DFT results

| formula | case | method | remark | result |
|---|---|---|---|---|
| Ru(0001) with a (2×2) overlayer of 0.25 ML O in hcp hollow sites | reaction H2 → H* + H* (on the surface's metal atoms), supercell area of 1.01 nm² | rev-vdW-DF2//r2SCAN+rVV10 | not checked against measurements | ΔE$_r$ for forming the adsorbed products from the non-interacting reactants, with the surface annealed -0.68 eV |
| CCHCHCCCHO* → CCHCHCCCO* + H* on Mo(111) | - | optB88-vdW//rev-vdW-DF2 | not checked against measurements | reaction energy relative to isolated adsorbed species, without coadsorbate interactions -0.21 eV |
| reaction MeCpH* → (MeCp)* + H* on Al/Sc-terminated Al3Sc(111) | MeCpH: 1-methylcyclopentadiene | optB88-vdW//rev-vdW-DF2 | not checked against measurements | reaction energy relative to isolated adsorbed species, without coadsorbate interactions -0.82 eV |
| amorphous HfO$_2$ film surface with an areal OH density of 6.7/nm² | reaction MoO2Cl2 → MoO2Cl* + Cl* at a full inhibitor layer of trimethoxy(propyl)silane (bound by Si(nPr)(OMe)3 + H* → SiC5H13O2* + CH4O; 2.5 per nm²), less one molecule per cell,, supercell area of 1.19 nm² | ωB97M-V//r2SCAN+rVV10 | not checked against measurements; one patch of a glass that a learned potential made | adsorbed-product state energy with respect to the isolated reactants -1.55 eV |
| clean W(110) | reaction HfCp2Me2 → Hf(C5H5)2Me* + Me* (HfCp2Me2 = bis(cyclopentadienyl)dimethylhafnium) at a full inhibitor layer of butanal (bound by butanal → C4H7O* + ½ H2; 4.0 per nm²), supercell area of 1.48 nm² | r2SCAN+rVV10 | not checked against measurements; a product has no bond to the surface, and might desorb; other bonds change too; the inhibitors move aside, over an unknown barrier | adsorbed-product state energy with respect to the isolated reactants -2.05 eV |
| methylated a-SiO$_2$ representing SiOCH, with surface densities of 2.8 nm⁻² for Si-CH$_3$ and 1.4 nm⁻² for OH | reaction O-H* + Ru(EtCp)(dmpd) → O-Ru(dmpd)* + EtCpH (Ru(EtCp)(dmpd) = (2,4-dimethylpentadienyl)(ethylcyclopentadienyl)ruthenium), supercell area of 1.45 nm² | HSE06-D3(BJ)//r2SCAN+rVV10 | not checked against measurements; one patch of a glass that a learned potential made; the slab may have a lower form | adsorbed-product state energy with respect to the isolated reactants 0.41 eV; E(separated products) − E(separated reactants) 1.85 eV; desorption energy of the gaseous by-product 1.44 eV |
| reaction Mo((CH3)3CNH)(NH2)* → Mo((CH3)3CN)(NH2)* + H* on Mo/N-terminated β-Mo2N(001) | - | RPBE//rev-vdW-DF2 | this method puts whole depositions too far uphill; the program warned about an electronic state | reaction energy relative to isolated adsorbed species, without coadsorbate interactions -0.38 eV |
| hydrogenated amorphous silicon carbide (a-SiC:H, 42 at.% H, Si$_{40}$C$_{44}$H$_{60}$ cell) | reaction Si-H + NH3 → Si-NH2 + H2 of one molecule with one Si-H bond, avg. over 3 typical bond sites | PBE0-D3(BJ) on r2SCAN+rVV10 geometries | the same calculation in r2SCAN+rVV10 missed its lab check on reaction energies; the glass is a bond-switching model | reaction energy ΔE (from the isolated molecule and bare glass, byproduct released as gas, negative if favorable) 0.06 eV |
| clean Cu(111) | reaction Hf(NMe2)4 → C8H23HfN4* + H* (by C-H scission; Hf(NMe2)4 = tetrakis(dimethylamido)hafnium) at a full inhibitor layer of iodoethane (bound by EtI → C2H5* + I*; 2.7 per nm²), less one molecule per cell,, supercell area of 1.48 nm² | optB88-vdW//r2SCAN+rVV10 | not checked against measurements | adsorbed-product state energy with respect to the isolated reactants -0.53 eV |
| surface reaction SiI$_2$CH$_3$(ad) → CH$_3$(ad) + SiI$_2$(ad) on Si-terminated MoSi$_2$(10$\bar{1}$1) (hexagonal phase) | - | optB88-vdW//rev-vdW-DF2 | not checked against measurements; the surface itself rearranges | reaction energy relative to isolated adsorbed species, without coadsorbate interactions -0.33 eV |
| SiBrN(CH$_3$)$_2$(a) → N(CH$_3$)$_2$(a) + SiBr(a) at the Si-terminated WSi$_2$(112) surface, tetragonal polymorph | - | rev-vdW-DF2 | not checked against measurements | reaction energy relative to isolated adsorbed species, without coadsorbate interactions -0.01 eV |
| amorphous Si$_3$N$_4$ with 4.3 NH$_2$ and 4.3 NH per 100 Å² of surface | reaction N-H* + HfCp2Me2 → N-Hf(C5H5)Me2* + CpH (HfCp2Me2 = bis(cyclopentadienyl)dimethylhafnium), supercell area of 1.16 nm² | rev-vdW-DF2//r2SCAN+rVV10 | not checked against measurements; its edge-sharing tetrahedra may be unusually reactive; one patch of a glass that a learned potential made; the slab has a lower form | adsorbed-product state energy with respect to the isolated reactants 0.23 eV; E(separated products) − E(separated reactants) 0.45 eV; desorption energy of the gaseous by-product 0.22 eV |